crystal; space group; functional; result
V2RuB2; Cmmm; DFT-r2SCAN; "elastic stiffness C44 226 GPa; elastic stiffness C55 245 GPa; elastic stiffness C66 218 GPa"
BiIrSe; #198; DFT-r2SCAN; "Pugh ratio (K/G) 1.68; P-wave velocity V_P 4.29 km s⁻¹; shear-wave speed c_s 2.47 km s⁻¹; v_m 2.75 km s⁻¹; Debye temperature 295 K; κ_L,min 0.67 W/m·K"
Nb2Co12P7; #174; DFT-r2SCAN; "average atomic basin volume of niobium from Bader analysis 13.1 Å^3; average atomic basin volume of cobalt from Bader analysis 9.8 Å^3; average atomic basin volume of phosphorus from Bader analysis 13.0 Å^3"
Ti6Ga2As; #189; DFT-r2SCAN; "position of the reflectivity dip 540 nm; reflectance at the dip 43 %"